First-principles data

* otherwise H-terminated Si(001)-2×1, band of the rock of BH2 bonded to Ge and Si (one mode per cell) at the reacting site after the step BH3(g) → BH2* + H* (at the two atoms of one dimer (bare Si and bare Ge)), 2.4 nm² per periodic cell: DFT (PBEsol) (remark: the product may have lower forms) harmonic vibrational frequency 528 cm^-1